Simulation summary

With rVV10, we obtain for VFeP2S6 [C2] (+2% biaxial strain in the (001) plane) a magnetic moment of 0.10 Bohr magnetons per atom.
With DFT-PBE, we obtain for vanadium chromium silicide (V₇Cr₃Si₆) [P6̄2m] a magnetic moment of 0.05 Bohr magnetons per atom.